At the harmonic transition-state theory on RPBE//rev-vdW-DF2 level, the reaction Ru(Me-amd)* → Ru(CH3NC(CH3)NCH2)* + H* on Ru(0001) (Me-amd: N,N'-dimethylacetamidinate) shows a log₁₀ of the forward rate constant kf (s⁻¹) at 200 °C of 7.0, a log₁₀ of the forward rate constant kf (s⁻¹) at 300 °C of 7.9, a log₁₀ of the forward rate constant kf (s⁻¹) at 400 °C of 8.6 and a lg(k_rev/s⁻¹) at 300 °C, site-normalised, unit coverages of 1.4.
At the harmonic transition-state theory on optB88-vdW//rev-vdW-DF2 level, the reaction CH2CH(O)CHCH* → CH2CHO* + C2H2* on Mo(110) (remark: the same calculation in rev-vdW-DF2 missed its lab check on barriers; the barrier may be too low, as DFT didn't follow the whole path) shows a log₁₀ of the forward rate constant kf (s⁻¹) at 200 °C of 9.6, a log₁₀ of the forward rate constant kf (s⁻¹) at 300 °C of 10.3, a log₁₀ of the forward rate constant kf (s⁻¹) at 400 °C of 10.7 and a lg(k_rev/s⁻¹) at 300 °C, site-normalised, unit coverages of 0.4.
At the harmonic transition-state theory on rev-vdW-DF2 level, the elementary step CH2CHCCHCHCHC* + O* → CHCHCCHCHCHC* + OH* on Rh(111) (remark: this method missed its lab check on barriers) shows a common logarithm of the rate constant of the forward reaction in s⁻¹ per site, at 200 °C and unit coverages of 0.4, a common logarithm of the rate constant of the forward reaction in s⁻¹ per site, at 300 °C and unit coverages of 2.6, a common logarithm of the rate constant of the forward reaction in s⁻¹ per site, at 400 °C and unit coverages of 4.2 and a lg(k_rev/s⁻¹) at 300 °C, site-normalised, unit coverages of 3.5.